{"compound": "manganese(II) selenide", "space_group": "No. 186", "method": "DFT (r2SCAN)", "remark": "without LO-TO splitting", "highest Γ-point phonon frequency [cm^-1]": 214}